Calculated properties

MgCd4S3Se2 in No. 160, (11-20) slab, 8.3 Å slab by r²SCAN → electron affinity 4.01 eV
LiBaInCl6 in P312, (11-20) surface, 13.1 Å film by r²SCAN → electron affinity 3.97 eV
Sn3Se2S4 in P-1, sheet, 1 layer by rev-vdW-DF2 → electron affinity 5.43 eV
Mg3Hf2TiN6, (100)-oriented slab, around 13 Å in thickness, indices relative to the ordered structure's axes, outermost Mg exchanged for Zn by PBEsol → electron affinity 3.47 eV
Sb6S4Se2Te3 in No. 8, two-dimensional crystal, N = 2 layers by HLE17 (remark: doubtful) → electron affinity 5.35 eV
WMoS3Se in No. 26, two-dimensional crystal, N = 3 layers by rVV10 (remark: doubtful) → electron affinity 5.14 eV
HfZr3S8 in R-3m, sheet, 3 layers by r2SCAN+rVV10 → electron affinity 5.40 eV
Be2ZnTe3 in No. 9, (010) slab, 12.2 Å slab by HSE06 → electron affinity 3.07 eV
CaSn2Te3 in P-3m1, (10-10) surface, 15.4 Å film by HSE06 → electron affinity 3.91 eV
Ca2SF2, (11-20)-oriented slab, around 10 Å in thickness, indices relative to the ordered structure's axes, outermost Ca exchanged for Sr by PBEsol → electron affinity 1.23 eV
HfSi2C3 in No. 44, (100) slab, 6.4 Å slab by HSE06 → electron affinity 3.06 eV
PbSnSSe in No. 166, (10-10) slab, 6.0 Å slab by WC → electron affinity 4.07 eV